First-principles data

Q: What does r2SCAN give for NbPd7 (Cmmm, #65)?
A: The formation energy per atom is -0.30 eV/atom.

Task: estimate the r2SCAN, for the best-conducting or the mean polarisation result for NbMoB (Cmcm, #63) (remark: above a zero of ε1 at 1.13 eV that is too damped to count).
Answer: energy ħω_pl of the lowest plasma resonance (highest-conductivity or mean polarisation) 23.08 eV